Q: What does DFT-r2SCAN give for Y2Ni9In [Cmmm]?
A: The PDOS(EF) of yttrium 4d orbitals per eV per atom of Y is 0.33, the PDOS(EF) of nickel 3d orbitals per eV per atom of Ni is 0.75, the PDOS(EF) of indium 5s orbitals per eV per atom of In is 0.044 and the PDOS(EF) of indium 5p orbitals per eV per atom of In is 0.34.

Q: What does r2SCAN+rVV10 give for Cl10 K4 Mg3 [I4/mmm, #139]?
A: The average net Bader charge per K atom is 0.88 e, the average net Bader charge per Mg atom is 1.74 e and the average net Bader charge per Cl atom is -0.88 e.

Q: What does DFT-r2SCAN give for CaCo5Si3 [Cmcm]?
A: The electronic density of states at the Fermi level N(EF) is 0.43 per eV per atom.

Task: estimate the DFT-r2SCAN result for In1 N1 [F-43m, #216].
Answer: total solar absorptance of an opaque surface 78 %, daylight transmittance of a 10 nm film 71 % and interband ε2 averaged over 800–2500 nm 3.2

Task: estimate the DFT-HSE06 result for Cl6 Fr3 Rh1 [C2/m, #12].
Answer: calculated minimum direct energy gap 3.58 eV, calculated band gap in the presence of spin-orbit coupling 3.51 eV and calculated direct band gap with SOC 3.51 eV

Task: estimate the DFT-r2SCAN result for Ba3 Mg1 O9 Pt2 [P-3m1, #164].
Answer: Ba 5p orbital occupancy per atom 5.9, centroid of the occupied Ba 5p PDOS (EF = 0) -10.81 eV, Pt 5d orbital occupancy per atom 7.4, centroid of the occupied Pt 5d PDOS (EF = 0) -4.80 eV, O 2p orbital occupancy per atom 5.1 and centroid of the occupied O 2p PDOS (EF = 0) -2.79 eV

Q: What does DFT-r2SCAN give for Ge4 La3 Mg4 [Immm, #71]?
A: The Ge 4p orbital occupancy per atom is 3.6 and the centroid of the occupied Ge 4p PDOS (EF = 0) is -2.46 eV.

Q: What does DFT-r2SCAN give for Cd2 Li3 O6 Ru1 [C2/m, #12]?
A: The magnetic moment is 0.00 μB/atom.

Task: estimate the DFT-r2SCAN result for Fe4 Ga1 V1 [Cmmm, #65].
Answer: ε2^inter(3 eV) 23 and ε2^inter(5 eV) 7.2

Q: What does DFT-r2SCAN give for In2 Li3 O6 Sc1 [C2/m, #12]?
A: The energy separation between the two highest valence bands is 0.01 eV.

Q: What does DFT-r2SCAN give for Mn1 Pd7 [Fm-3m, #225]?
A: The modulus of elasticity in shear is 57.3 GPa, the elastic modulus is 155 GPa, the Poisson ratio is 0.35, the theoretical density is 11.1 g/cm3, the bulk modulus under hydrostatic loading is 175 GPa and the universal elastic anisotropy index is 0.88.

Q: What does DFT-r2SCAN give for Al3 C3 Co1 W9 [P63/mmc, #194]?
A: The total DOS at the Fermi energy calculated with SOC is 0.44 per eV per atom and the cohesive energy including spin-orbit coupling is 6.75 eV/atom.

Task: estimate the r2SCAN+rVV10 result for C14H10Co2O10 [P-1, #2].
Answer: energy above the ground-state hull 298 meV per atom, cohesive energy (E_coh) 5.19 eV/atom and theoretical density 1.81 g/cm3

Q: What does DFT-r2SCAN give for O6 Ru1 Sb1 Zn1 [P42nm, #102]?
A: The electron band mass is 2.30 m0.

Q: What does DFT-r2SCAN give for Co1 Sc2 Zr1 [P4/mmm, #123]?
A: The electric field gradient Vzz at Sc is 0.60 ×10²¹ V/m², the electric field gradient asymmetry η at the scandium nucleus is 0.00, the Sc quadrupolar coupling magnitude is 3.21 MHz, the highest zero-field quadrupole resonance frequency of the Sc nuclei is 0.688 MHz, the electric field gradient Vzz at Zr is 0.12 ×10²¹ V/m² and the electric field gradient asymmetry η at the zirconium nucleus is 0.00.

Task: estimate the DFT-r2SCAN result for Ag1 Au1 Fe1 Pd1 [P4mm, #99].
Answer: Au 5d orbital occupancy per atom 9.7 and centroid of the occupied Au 5d PDOS (EF = 0) -4.92 eV

Task: estimate the DFT-r2SCAN result for Au1 Cu4 Sb3 Sr2 [P-4m2, #115].
Answer: electric field gradient Vzz at Sr 1.06 ×10²¹ V/m², electric field gradient asymmetry η at the strontium nucleus 0.20, Sr quadrupolar coupling magnitude 7.78 MHz and highest zero-field quadrupole resonance frequency of the Sr nuclei 1.29 MHz

Q: What does DFT-HSE06 give for O5 Pb1 Rb1 V1 [C2/c, #15]?
A: The calculated energy band gap is 2.48 eV.

Task: estimate the r2SCAN+U result for Mg1 Nb4 O12 V1 [P1, #1].
Answer: d(log moment)/d(log volume) 0.19 and bulk modulus under hydrostatic loading 115 GPa

Task: estimate the r2SCAN+U shifted to the HSE06 gap result for NaCaMgFeSi4O12 [C2].
Answer: static refractive index n(0) 1.70, ion-clamped dielectric constant 2.89, real refractive index (589 nm) 1.72, Δn (long-wavelength limit) 0.033, birefringence (λ = 589 nm) 0.036 and Abbe's number 43

Q: What does DFT-r2SCAN give for Ir2 La4 Mg3 [P2/m, #10]?
A: The enthalpy of formation is -0.47 eV/atom.

Task: estimate the DFT-r2SCAN result for Ir1 Pd1 S4 V1 [Imma, #74].
Answer: first-neighbor distance r(Pd–S) 2.32 Å, first-neighbor distance r(Ir–S) 2.38 Å and first-neighbor distance r(V–S) 2.41 Å

Q: What does r2SCAN+rVV10 give for Ag1 Br8 Na6 [Fm-3m, #225]?
A: The atomic volume is 26.7 A^3/atom.

Q: What does DFT-r2SCAN give for Ag3 S4 Si1 [I-42m, #121]?
A: The compression modulus is 64 GPa.